Simulation summary

At the mBEEF level, rhombohedral Pb$_{3}$SrS$_{4}$ (#166) (-1% axial strain in the [1$\bar{1}$00] direction) shows a cell volume per atom of 27 Å³ per atom. At the HSE06 level, tetragonal SnScMg$_{2}$ (#123) shows a Debye temperature from elastic constants of 397.3 K. At the r²SCAN+D3(BJ) level, monoclinic Zn$_{2}$MgCl$_{6}$ (#12) shows a mean nearest-neighbour (NN) distance of zinc for a coordination number of 6 of 2.459 Å. At the PBEsol level, rhombohedral YCsS$_{2}$ (#166) shows a minimum optical phonon frequency ω$_{min}$ at the Γ point (imaginary modes negative) of 63.38 1/cm. According to LDA, tetragonal ZrSc$_{2}$CuO (#123) has a cell volume per atom of 15 Å³ per atom. At the PET-OMat-S (machine-learned potential) level, monoclinic ordered Sc$_{0.5}$In$_{0.5}$N (#12) (+1.2% axial strain in the [001] direction) shows a cell volume per atom of 12 Å³ per atom. At the r2SCAN level, hexagonal InMn (#191) (+2% axial strain in the [11$\bar{2}$0] direction) shows an a-axis lattice constant of 5.613 Å, a lattice parameter c of 4.684 Å, a density ρ of 6.536 g cm⁻³, an average distance from each atom to its closest neighbor of 2.822 Å, a shortest In–neighbor distance in the first coordination shell of 2.807 Å and a distance from indium to the furthest atom in its first coordination sphere of 3.267 Å. Experimentally, unstrained CaMoO4 (I41/a) has a static permittivity of 10.79. According to PBEsol, powellite (calcium molybdenum oxide) (+1% axial strain in the [001] direction) has an ε(0) of 12.